Simulation summary

adsorption of AsH₃ on fluorinated anatase TiO₂(101) bearing 5.2 terminal and 5.2 bridging F per nm², non-dissociative adsorption, θ = 0.86 nm⁻²; r2SCAN+rVV10; shortest nonbonded distance from adsorbate As to surface Ti: 4.24 Å; largest change in As-H bond length on adsorption: -0.001 Å
α-aluminum(III) oxide in R3̄c, calcium substituting for aluminum complexed with germanium substituting for aluminum, charge -1, spin 1/2, about C3 symmetry, nucleus: Al with 6 O at 1.84 to 1.99 Å, 3.51 Å from the atom with the most spin, mean of 3 alike; PBEsol on HSE06 geometries (remark: this charge is never the stable one); quadrupole coupling eQVzz/h of ²⁷Al: 2.82 MHz; net spin on the atom (in its Voronoi cell): 0.003 electrons